First-principles data

## CoAuPb4 [I422], (100) surface, 10.3 Å film
PBEsol results
density of states N(E) averaged over approximately E_F ± 0.2 eV: 0.746 states/eV per atom

## monoclinic niobium diphosphide [#12], (100) facet, 3.9 Å slab
PBEsol results
average nearest-neighbor distance ⟨d_NN⟩: 2.312 Å
film thickness t from the outermost nuclear positions: 2.110 Å
smallest interatomic separation: 2.050 Å